Simulation summary

With HSE06@PBE, we obtain for a free-standing 2D crystal of ordered WS0.5Se1.5 (#12) (1L) (remark: doubtful) a VBM depth below vacuum of 5.55 eV. Calculations on the (11-20) surface of B4N2PAs (P3m1) (5.9 Å film) with DFT (PBE) (remark: doubtful: the cells may differ in a second way, such as a distortion that only some of them made, so their differences needn't come from the stated change) yield a VBM depth below vacuum of 5.26 eV. Calculations on perovskite CaMnO3(100) (#62) (7.9 Å thick film) with DFT (PBEsol) (remark: not the ground state) yield a VBM depth below vacuum of 5.47 eV. With vdW-DF-cx, we obtain for a sheet of Hf2ZrS4Se2 (C2/m) (2 layers) a VBM depth below vacuum of 5.99 eV.